{"formula": "Mo", "sg": "Im-3m", "case": "(100) cleavage with Ag replacing Mo atoms at the fracture plane, Ag areal density 2.52 nm⁻², i.e. 1 per 4 in-plane primitive cells, uncharged cell, interlayer spacing 1.58 Å at the cut", "xc": "PBEsol on rescaled r2SCAN geometries", "remark": "not checked against measurements; may be of another magnetic state", "change in unrelaxed cleavage energy per Ag atom with respect to the pristine crystal [eV]": -2.70, "critical stress σc for rigid cleavage, estimated at the r²SCAN peak-stress opening [GPa]": 36.7, "peak traction change Δσ_max/σ_max,0 relative to the pure crystal (estimated at the r²SCAN peak opening) [%]": -13.0}